First-principles data

| Compound | Case | Functional | Greatest force pulling the F back [eV/Å] | Rise of the F at the greatest force [Å] | Angle of its flight from the normal (as the F comes clear) [degrees] | Kinetic energy of its lateral motion (as the F comes clear) [eV] | Kinetic energy of the slab (as the F comes clear) [eV] | Largest displacement in the slab (as the F comes clear) [Å] |
|---|---|---|---|---|---|---|---|---|
| Si(111), with one F on each top Si atom | recoil ejection of F from the surface, kick along the outward normal to the F atom, which has 1 F-Si bond to the surface and is outermost, 1.15 nm² cell at 0 K, one trajectory after a recoil of 6.78 eV | r²SCAN molecular dynamics | 4.33 | 0.53 | 0 | 0.00 | 0.26 | 0.55 |